Computed values

rev-vdW-DF2 predicts that MoOI₂ on the (111) surface of molybdenum (remark: this method missed its lab check on binding energies; a bond is so stretched that an adsorbate may be little more than its pieces) has a harmonic free energy of adsorption at 10 Pa (200 °C) of -5.83 eV, a harmonic free energy of adsorption at 10 Pa (300 °C) of -5.52 eV and a harmonic free energy of adsorption at 10 Pa (400 °C) of -5.22 eV.

RPBE//rev-vdW-DF2 predicts that CH₃CCH adsorbed at the Ni-terminated (100) face of δ-Ni₂Si, with axes b < a < c (remark: the same calculation in rev-vdW-DF2 missed its lab check on binding energies) has a harmonic free energy of adsorption at 10 Pa (200 °C) of 0.17 eV, a harmonic free energy of adsorption at 10 Pa (300 °C) of 0.43 eV and a harmonic free energy of adsorption at 10 Pa (400 °C) of 0.69 eV.

rev-vdW-DF2 predicts that N₂ on the (111) surface of iridium (remark: this method missed its lab check on binding energies) has a harmonic free energy of adsorption at 10 Pa (200 °C) of 0.50 eV, a harmonic free energy of adsorption at 10 Pa (300 °C) of 0.73 eV and a harmonic free energy of adsorption at 10 Pa (400 °C) of 0.95 eV.

r²SCAN+rVV10//rev-vdW-DF2 predicts that CH₃OH on the (101̄5) surface of ruthenium (remark: the same calculation in rev-vdW-DF2 missed its lab check on binding energies) has a harmonic free energy of adsorption at 10 Pa (200 °C) of -0.01 eV, a harmonic free energy of adsorption at 10 Pa (300 °C) of 0.22 eV and a harmonic free energy of adsorption at 10 Pa (400 °C) of 0.45 eV.

rev-vdW-DF2 gives surface-bound SiCl₃OH on (101̄1)-oriented hexagonal MoSi₂ with silicon termination (remark: this method missed its lab check on binding energies) a harmonic free energy of adsorption at 10 Pa (200 °C) of 0.71 eV, a harmonic free energy of adsorption at 10 Pa (300 °C) of 0.96 eV and a harmonic free energy of adsorption at 10 Pa (400 °C) of 1.21 eV.

optB88-vdW//rev-vdW-DF2 gives C₂H₂* on NiSi(010) (Ni/Si termination, cell with b < a < c) (remark: the same calculation in rev-vdW-DF2 missed its lab check on binding energies) a harmonic free energy of adsorption at 10 Pa (200 °C) of -1.40 eV, a harmonic free energy of adsorption at 10 Pa (300 °C) of -1.14 eV and a harmonic free energy of adsorption at 10 Pa (400 °C) of -0.88 eV.

optB88-vdW//rev-vdW-DF2 predicts that SiH₄ adspecies on the Si termination of CoSi₂(111) (remark: the same calculation in rev-vdW-DF2 missed its lab check on binding energies; an adsorbed state has a lower form, perhaps behind a barrier) has a harmonic free energy of adsorption at 10 Pa (200 °C) of 0.67 eV, a harmonic free energy of adsorption at 10 Pa (300 °C) of 0.85 eV and a harmonic free energy of adsorption at 10 Pa (400 °C) of 1.02 eV.

RPBE//rev-vdW-DF2 gives AlCpCl2 adsorbed on Al/Co-terminated CoAl(110) (remark: the same calculation in rev-vdW-DF2 missed its lab check on binding energies) a harmonic free energy of adsorption at 10 Pa (200 °C) of 0.15 eV, a harmonic free energy of adsorption at 10 Pa (300 °C) of 0.45 eV and a harmonic free energy of adsorption at 10 Pa (400 °C) of 0.76 eV.

r²SCAN+rVV10//rev-vdW-DF2 gives atomic Cl adsorbed on Si-terminated C49-TiSi2(021) (axes a < c < b) (remark: the same calculation in rev-vdW-DF2 missed its lab check on binding energies) a harmonic free energy of adsorption at 10 Pa (200 °C) of -2.85 eV, a harmonic free energy of adsorption at 10 Pa (300 °C) of -2.64 eV and a harmonic free energy of adsorption at 10 Pa (400 °C) of -2.43 eV.

r²SCAN+rVV10//rev-vdW-DF2 gives Ni(CO)₄ on Al/Ni-terminated NiAl(110) (remark: the same calculation in rev-vdW-DF2 missed its lab check on binding energies) a harmonic free energy of adsorption at 10 Pa (200 °C) of 0.50 eV, a harmonic free energy of adsorption at 10 Pa (300 °C) of 0.76 eV and a harmonic free energy of adsorption at 10 Pa (400 °C) of 1.02 eV.

optB88-vdW//rev-vdW-DF2 gives CpH adsorbed on Si-terminated Mo3Si(110) (remark: the same calculation in rev-vdW-DF2 missed its lab check on binding energies) a harmonic free energy of adsorption at 10 Pa (200 °C) of 0.16 eV, a harmonic free energy of adsorption at 10 Pa (300 °C) of 0.45 eV and a harmonic free energy of adsorption at 10 Pa (400 °C) of 0.74 eV.

RPBE//rev-vdW-DF2 predicts that RuF4 adsorbed on Al-terminated RuAl(100) (remark: the same calculation in rev-vdW-DF2 missed its lab check on binding energies) has a harmonic free energy of adsorption at 10 Pa (200 °C) of -5.63 eV, a harmonic free energy of adsorption at 10 Pa (300 °C) of -5.33 eV and a harmonic free energy of adsorption at 10 Pa (400 °C) of -5.03 eV.